Calculated properties

DFT (r2SCAN) predicts that gallium aluminum oxide (Ga₂Al₃O₈) (C2/m) (ε_[100] = -1.5%, uniaxial) has an a of 9.600 angstrom, a b-axis length of 5.738 angstrom, a lattice constant c of 4.896 angstrom, a density of 4.594 g cm⁻³, a ⟨d_NN⟩ of 1.856 angstrom and a smallest first-neighbour distance of aluminum of 1.871 angstrom. DFT-PBEsol predicts that Li3ScAs2 (P-3m1) has a single-crystal elastic constant C33 of 116.2 GPa, a single-crystal elastic constant C44 of 51.80 GPa, a Hill-averaged Poisson ratio of 0.177, a longitudinal wave velocity of the polycrystalline aggregate of 5.753 km/s, a polycrystalline shear wave velocity of 3.604 km/s and a Debye temperature from elastic constants of 473.6 K.